First-principles data

With RPBE on rescaled r2SCAN geometries, we obtain for interstitial H in NiSi (Pnma) (under 1 bar of H2, if no compound forms) (remark: not checked against measurements) a log₁₀ solubility of H (H/host atomic ratio) at 100 °C of -18.3, a log₁₀ solubility of H (H/host atomic ratio) at 400 °C of -11.8 and a log₁₀ solubility of H (H/host atomic ratio) at 800 °C of -8.7.
Calculations on vacancy-trapped hydrogen in Os (osmium) (P6₃/mmc, #194) (exposed to H₂ gas at 1 bar, equilibrium vacancy population, compound formation suppressed) with r2SCAN (remark: not checked against measurements) yield a log₁₀ solubility of H (H/host atomic ratio) at 100 °C of -47.7, a log₁₀ solubility of H (H/host atomic ratio) at 400 °C of -27.8 and a log₁₀ solubility of H (H/host atomic ratio) at 800 °C of -18.6.
With r2SCAN, we obtain for the H interstitial (Hᵢ) in HfC (hafnium(IV) carbide) (Fm-3m, #225) (in equilibrium with H₂ at 1 bar, compound phases excluded) (remark: not checked against measurements) a log₁₀ solubility of H (H/host atomic ratio) at 100 °C of -15.4, a log₁₀ solubility of H (H/host atomic ratio) at 400 °C of -9.9 and a log₁₀ solubility of H (H/host atomic ratio) at 800 °C of -7.4.
With PBEsol on rescaled RPBE geometries, we obtain for the H interstitial (Hᵢ) in Co (cobalt metal) (Fm-3m, #225) (FM, at 1 bar H₂, compound formation neglected) (remark: beyond the dilute limit, so only a formal value) a log₁₀ solubility of H (H/host atomic ratio) at 100 °C of -1.9.
With r2SCAN, we obtain for the H interstitial (Hᵢ) in TiSi (titanium monosilicide) (Pnma, #62) (in equilibrium with H₂ at 1 bar, compound phases excluded) (remark: not checked against measurements) a log₁₀ solubility of H (H/host atomic ratio) at 100 °C of -6.6, a log₁₀ solubility of H (H/host atomic ratio) at 400 °C of -5.3 and a log₁₀ solubility of H (H/host atomic ratio) at 800 °C of -4.7.
With RPBE on rescaled r2SCAN geometries, we obtain for the H interstitial (Hᵢ) in Nb (columbium) (Im-3m, #229) (in equilibrium with H₂ at 1 bar, compound phases excluded) (remark: beyond the dilute limit, so only a formal value) a log₁₀ solubility of H (H/host atomic ratio) at 100 °C of 0.3, a log₁₀ solubility of H (H/host atomic ratio) at 400 °C of -1.1 and a log₁₀ solubility of H (H/host atomic ratio) at 800 °C of -1.8.
Calculations on the H interstitial (Hᵢ) in Pt (platinum) (Fm-3m, #225) (in equilibrium with H₂ at 1 bar, compound phases excluded) with r2SCAN+rVV10 on rescaled r2SCAN geometries (remark: run without spin, though r2SCAN would give the crystal moments) yield a log₁₀ solubility of H (H/host atomic ratio) at 100 °C of -9.9, a log₁₀ solubility of H (H/host atomic ratio) at 400 °C of -6.6 and a log₁₀ solubility of H (H/host atomic ratio) at 800 °C of -4.9.
With r2SCAN+rVV10 on rescaled r2SCAN geometries, we obtain for vacancy-trapped hydrogen in Ag (metallic silver) (Fm-3m, #225) (exposed to H₂ gas at 1 bar, equilibrium vacancy population, compound formation suppressed) (remark: not checked against measurements) a log₁₀ solubility of H (H/host atomic ratio) at 100 °C of -20.3, a log₁₀ solubility of H (H/host atomic ratio) at 400 °C of -12.2 and a log₁₀ solubility of H (H/host atomic ratio) at 800 °C of -8.3.